Computed values

With r2SCAN with half a core hole, we obtain for an O atom (neighbours In at 2.15 Å (which has 5 O), In at 2.23 Å (5 O), In at 2.29 Å (6 O), In at 2.33 Å (5 O)) in amorphous indium gallium zinc oxide with an atomic ratio of In:Ga:Zn = 10:1:1 (pristine structure from quench run 6, 1 eV line broadening, absolute energy scale set by the measured peak of ZnO) (remark: such values missed their lab check; a learned potential made the glass) an O K-edge onset energy (σ = 0.25 Mb) of 531.02 eV, an O K-edge XAS intensity-weighted average energy (IWAE, 528–548 eV) of 537.96 eV, a X-ray absorption peak energy Ep (O K edge, 1st of 2 peaks) of 532.7 eV and an O K-edge absorption peak energy (2nd of 2 peaks) of 537.6 eV.

With HSE06 ΔSCF on r2SCAN+rVV10 geometries, we obtain for a C atom (in C12H28HfO4; bonded to 3 H and C; one of 8 alike) of reacted Hf(OiPr)4 (split into C9H21HfO3 (on O) and C3H7O (on Si)) on amorphous SiO2 with a surface Si-CH3 density of 4.1 nm⁻² (adsorbed at an areal density of 0.34/nm²) (remark: its lab check passed, but had no case like this; one small patch, and a learned potential made the glass; other products may be lower) a C 1s core ionization energy (relative to the vacuum level of the surface with no adsorbate, calibrated using one experimental peak) of 289.94 eV.